Calculated properties

crystal & case & method & remark & log10(k$_f$/s⁻¹) at 200 °C & log10(k$_f$/s⁻¹) at 300 °C & log10(k$_f$/s⁻¹) at 400 °C & log₁₀(k_−1/s⁻¹), reverse step, per site with θ = 1 for each reacting adsorbate, T = 300 °C \\
\hline
transfer of a 1,3-cyclohexadiene ligand from adsorbed RuO(chd) to the Ru(10-11) surface to leave adsorbed RuO & chd: 1,3-cyclohexadiene & harmonic transition-state theory on RPBE//rev-vdW-DF2 & the path may rise further; only an estimate, as no saddle converged & 4.2 & 5.8 & 6.8 & 7.3 \\
reaction Mo(cyclo[CCHCHCHCHCH])* → Mo* + cyclo[CCHCHCHCHCH]* on Mo(321) precovered with 7.2 C per nm² & slab cell with a surface area of 1.11 nm² & harmonic transition-state theory on RPBE//rev-vdW-DF2 & the surface itself rearranges; the layer rearranges into a higher form than its reference, and a lower one may exist; the barrier may be far too high, as the path may not begin at the reactant's lowest pose & 2.8 & 4.8 & 6.2 & 2.4 \\